First-principles data

At the HSE level, N on O's site next to Si on Zr's site in monoclinic ZrO2 (P21/c) (charge +2, spin 1/2, on the O site with 3 Zr at a mean 2.09 Å, about C1 symmetry, nucleus: Zr with 6 O at 2.05 to 2.28 Å and 1 N at 2.24 Å, 2.24 Å from the atom with the most spin) (remark: the isotropic part lacks core polarization) shows an axial ⁹¹Zr hyperfine coupling b (A∥ = a + 2b) of 0.61 MHz.
According to HSE, the Sr$_\text{Hf}$-C$_\text{O}$ associate in ordered Hf$_{0.5}$Zr$_{0.5}$O$_{2}$ (#7) (polar orthorhombic phase, Hf and Zr in alternate (001) planes, charge +1, spin 1/2, on the O site with 2 Hf and 2 Zr at a mean 2.19 Å, about C1 symmetry, nucleus: Zr with 6 O at 2.03 to 2.31 Å and 1 C at 2.28 Å, 2.28 Å from the atom with the most spin) (remark: this charge is never the stable one; the isotropic part lacks core polarization) has an axial ⁹¹Zr hyperfine coupling b (A∥ = a + 2b) of -12.3 MHz.
According to HSE, a La$_\text{Zr}$ center in zircon (ZrSiO$_{4}$) (charge +1, spin 1, about C1 symmetry, nucleus: Zr with 8 O at 2.05 to 2.31 Å, 2.11 Å from the atom with the most spin) (remark: the defect's images may have set the spin's place; the isotropic part lacks core polarization) has an axial ⁹¹Zr hyperfine coupling b (A∥ = a + 2b) of 0.23 MHz.
At the PBEsol on HSE06 geometries level, the Cu$_\text{i}$-Zr$_\text{Si}$ associate in quartz (SiO$_{2}$) (#154) (charge 0, spin 1/2, about C1 symmetry, nucleus: Zr with 4 O at 1.93 to 2.00 Å and 1 Cu at 2.61 Å, part of the defect, 2.61 Å from the atom with the most spin) (remark: hardly checked against measurements for such a metal; this charge is never the stable one; the isotropic part lacks core polarization) shows an axial ⁹¹Zr hyperfine coupling b (A∥ = a + 2b) of -10.2 MHz.
According to r²SCAN on HSE06 geometries, the Zr$_\text{Hf}$-Ba$_\text{Hf}$ associate in monoclinic HfO$_{2}$ (#14) (charge -1, spin 1/2, about C1 symmetry, nucleus: Zr with 7 O at 1.93 to 2.28 Å, part of the defect, 4.68 Å from the atom with the most spin) (remark: this charge is never the stable one; the isotropic part lacks core polarization; in a test radical the isotropic part was over 25% off the all-electron value) has an axial ⁹¹Zr hyperfine coupling b (A∥ = a + 2b) of -0.08 MHz.